A surface O atom (bonded to H and 2 Hf; 0.1 Å below the adsorbate-free surface's top heavy atom) beside reacted HBr (split into Br (on Hf) and H (on O)) on fluorinated monoclinic HfO2(001) surface with 7.6 bridging F atoms per nm² (coverage 0.95 × 10¹⁴ cm⁻²) was studied in HSE06 ΔSCF on r²SCAN+rVV10 geometries (remark: its lab check passed, but had no case like this; one of several forms of this termination; the surface is metastable, as it has a lower form; other products may be lower), where its core-level O 1s binding energy (from the vacuum level of the adsorbate-free surface, calibrated to one measured line) equals 537.88 eV and its core-level O 1s binding-energy shift (relative to the substrate's own line) equals 1.40 eV.